## wurtzite aluminum nitride, S_N-S_N complex, charge -1, spin 1/2, about Cs symmetry, nucleus: N with 4 Al at 1.83 to 1.89 Å, 1.89 Å from the atom with the most spin, mean of 2 alike
HSE06 hybrid DFT results
isotropic hyperfine parameter A_iso of ¹⁴N: 39.2 MHz
¹⁴N anisotropic hyperfine constant b (A∥ = a + 2b): 2.01 MHz
CQ(¹⁴N): -0.55 MHz
electric field gradient asymmetry parameter: 0.57
Voronoi spin population of the atom: 0.056 electrons
s-orbital spin population in the atom's PAW sphere: 0.013 electrons